Calculated properties

* WMo2Cr (P4/mmm), vanadium dopant on a Cr site, sublattice concentration 1/8: DFT (r2SCAN) lattice constant a 3.094 Å, lattice parameter c 6.174 Å, average distance from the dopant site to its 8 nearest neighbors 2.657 Å, lattice volume change on a per-atom basis 0.270 %
* Hf2TiS2Se4, 2D sheet: DFT (r2SCAN) lattice constant a 3.669 Å, b-axis length 19.07 Å, vertical height h between the lowest and highest atoms 3.118 Å
* PuNiGa (P31m): DFT (PBEsol) (remark: not the ground state) density of electronic states g(E) within roughly 0.4 eV on either side of the Fermi level 2.189 states/eV per atom, spin polarization near the Fermi level 73.57 %, maximum local spin moment 4.587 Bohr magnetons
* Cu2SbTe3 (Cc): hybrid DFT (HSE06) density of electronic states g(E) within roughly 0.4 eV on either side of the Fermi level 0.431 states/eV per atom
* Sc6Se2S3 (C2/m): DFT (PBEsol) minimum optical phonon frequency ω_min at the Γ point (imaginary modes negative) 111.3 cm-1
* YRh3P (I4mm), neutral interstitial P (P_i), 25-atom supercell, elemental reference states: GAM (remark: doubtful: it includes the strain energy of another functional's geometry) defect formation enthalpy ΔHf 0.6 eV
* AlB2-type VB2 (P6/mmm), W substituting for V, 12.5% W: DFT (r2SCAN) lattice constant a 3.000 Å, lattice parameter c 3.043 Å, average distance from the dopant site to its 12 nearest neighbors 2.332 Å, lattice volume change on a per-atom basis 1.723 %
* Na2CaZn2O4 (C2/m), Au substituting for Zn, 1 in 6: vdW-DF2 calculated widest gap in the density of states around EF 1.965 eV, calculated energy gap between occupied and unoccupied states 0.124 eV
* Nb2Co3Al (P6_3/mmc), (10-10) surface plane, 12.6 Å thick: hybrid DFT (HSE06) (remark: doubtful: it includes the strain energy of another functional's geometry) surface energy γ 2.8 J/m2
* TiCu2 (Cmcm), (010) surface plane, 9.0 Å thick: DFT (PBEsol) work function φ 4.6 eV
* Ti6Si2C (P-62m): hybrid DFT (HSE06) density of electronic states g(E) within roughly 0.4 eV on either side of the Fermi level 0.302 states/eV per atom
* Y5PdIn4 (P4/mmm), (101) surface plane, 13.8 Å thick: r²SCAN+D3(BJ) calculated E_gap 0.0 eV